Calculated properties

MgZn2O3 (space group P-3m1), neutral zinc vacancy (V_Zn), 24-atom supercell under +3% (0001) biaxial strain ({111} of the parent cubic lattice)
functional: PBEsol
net spin magnetisation per cell: 2 Bohr magnetons
largest on-site spin moment: 0.251 Bohr magnetons

BaTe3 (space group P-42_1m)
functional: PBEsol
E_form: -0.9 eV per atom

YTaW4 (space group F-43m), molybdenum replacing tantalum (Mo_Ta), substituted fraction x = 1/4
functional: revTPSS
remark: doubtful: it includes the strain energy of another functional's geometry
ΔE_sub: 0.9 eV

η-TiNi3 (space group P6_3/mmc), (0001) slab, 14.6 Å thick layer
functional: r2SCAN+rVV10
remark: doubtful
DOS near EF (about ±0.2 eV): 0.374 states/eV per atom

YAuZn4 (space group P6/mmm), silver replacing gold (Ag_Au), dopant: Ag, 25%
functional: WC
DOS near EF (about ±0.4 eV): 0.425 states/eV per atom

Ti2GaAl (space group Pmmm), (110) surface, 6.9 Å film
functional: PBEsol
γ_surf: 1.8 J/m2

SrPtSb (space group P-6m2), neutral antimony vacancy (V_Sb), +0.75% biaxial strain in the (0001) plane of the ordered structure, 24-atom supercell
functional: r2SCAN
DOS near EF (about ±0.4 eV): 0.490 states/eV per atom

Li4NH (space group I4_1/a), (0 0 1) slab, 7.4 Å thick layer
functional: rSCAN
E_vac − E_CBM: 1.4 eV